Task: estimate the HISS result for a regular C-C bond with added 2 H near the interface of SiO2 on the polar faces of 4H-SiC (model 4) (1.1 Å into the 4H-SiC from interface 1, the Si face, (0001), of 4H-SiC against SiO2) (remark: one site in one model; a metastable level in HSE06; the defect moves or rebonds away from this site; the same calculation in HSE06 missed its lab check).
Answer: +2/+1 trap level above the valence band edge of 4H-SiC 1.16 eV and +1/0 trap level above the valence band edge of 4H-SiC 0.02 eV